DFT results

[PBEsol ΔSCF on r2SCAN+rVV10 geometries] (2×2) adatom and rest-atom reconstruction of bare Si(111), C atom (bonded to H and 2 C) of intact adsorbed acetylacetone (enol), at a coverage of 0.65/nm² (remark: the real surface's full reconstruction is left out; at best metastable, as a reacted form is lower): C 1s core ionization energy (relative to the vacuum level of the surface with no adsorbate, calibrated using one experimental peak) = 289.00 eV
[PBEsol + Landauer transport] fcc Ir Σ3(112)[1-10] symmetric tilt GB with N solute, interstitial solute, N/A = 2.76 nm⁻² (remark: the same calculation in r2SCAN missed its lab check on pure metals' clean boundaries; the solute changed the boundary's structure; may not be converged): excess specific resistance relative to the clean boundary = -0.041 fΩ m², area-normalized resistance = 0.521 fΩ m², mean probability of electron backscattering at the interface = 51.1 %, G/A (Landauer) = 0.9804 ×10¹⁵ S/m²